Computed values

Y3TaO7 [Cmcm]; r2SCAN; mean Bader basin volume (Y) 12.4 Å³; mean Bader basin volume (Ta) 8.9 Å³; mean Bader basin volume (O) 14.1 Å³
U2Pd2In [P4/mbm]; r2SCAN; mean Bader basin volume (U) 22.2 Å³; mean Bader basin volume (Pd) 22.2 Å³; mean Bader basin volume (In) 25.3 Å³
LiLa2ThS5 [Cmc21]; r2SCAN; mean Bader basin volume (Li) 3.4 Å³; mean Bader basin volume (La) 21.4 Å³; mean Bader basin volume (Th) 21.4 Å³; mean Bader basin volume (S) 28.2 Å³
Sc2MgMo [Pmmm]; r2SCAN; mean Bader basin volume (Sc) 13.8 Å³; mean Bader basin volume (Mg) 22.7 Å³; mean Bader basin volume (Mo) 34.7 Å³